1. MgScNiCu (F-43m), Hf substituting for Sc, 1 in 8: LDA D(E) averaged from about 0.4 eV below to about 0.4 eV above E_F 0.663 states/eV per atom